Computed values

SrTeO₄, (100) slab, ~8 Å thick, outermost O replaced by S by HISS → IP 6.1 eV
AgAlO₂, (100) slab, ~11 Å thick, outermost Ag replaced by Na by HSE12+SOC → conduction band minimum below the vacuum level 3.5 eV
Ti₆Bi₂As (P31m), neutral antisite As on the Bi sublattice, supercell of 27 atoms by r2SCAN → DOS within ~0.4 eV of EF 0.876 states/eV per atom
Sc₂C (P3̄m1), Ir on the Sc site, 1 out of 18 by PBEsol → DOS within ~0.4 eV of EF 0.743 states/eV per atom